Calculated properties

rhombohedral Cd5Zn2S6Se (#160), uniaxial [0001] strain of -2% | optPBE-vdW | calculated smallest direct gap 1.143 eV
monoclinic FePSe (#14), uniaxial [001] strain of +1.5% | GAM | calculated smallest direct gap 0.557 eV
monoclinic In3Al2Sb3As2 (#8), under 1 GPa | TASK | calculated smallest direct gap 1.185 eV
ScAgHfSe4 (Imma) | PBEsol0 | calculated smallest direct gap 1.717 eV
Ca2B2SiO7 (P-421m), +2% uniaxial strain along [100] | PBE0 | calculated smallest direct gap 8.461 eV
monoclinic Pb3SnS4 (#15), uniaxial [001] strain of -1.5% | HSE03 | calculated smallest direct gap 0.221 eV
Bi2SiN2O2 (P-3m1), on the lattice of Bi2CN2O2 | r2SCAN | calculated smallest direct gap 1.078 eV
trigonal CdZn5SSe5 (#156), uniaxial [11-20] strain of -2.4% | r2SCAN0 | calculated smallest direct gap 3.221 eV